Calculated properties

1. Na4PtIn (P63/mmc): r2SCAN meta-GGA ρ 3.87 g/cm³, E_hull (compound itself excluded from the hull) 58 meV per atom, cohesive energy per atom 2.26 eV per atom, N(E_F) 0.36 per eV per atom
2. YCo2In (Fm-3m): r2SCAN meta-GGA magnetic moment 0.00 μ_B/atom
3. Zr4ON3 (Pm-3m), (310) facet: r2SCAN meta-GGA specific surface energy 1.92 J/m2
4. K2BaYSe3Br (P21/m): r2SCAN meta-GGA magnetic moment 0.00 μ_B/atom